## H/Si(100)-(2×1) at 1 ML coverage (one H on each dimerized Si), band of the symmetric C-H stretch of CH3 bonded to Al (2 modes per cell) at the reacting site after the step Si-H* + AlMe3 → Si-AlMe2* + CH4, A_cell = 1.2 nm²
rev-vdW-DF2 results
remark: not checked against measurements; the product may have lower forms
IR intensity per cell with the field normal to the surface: 3.5 km/mol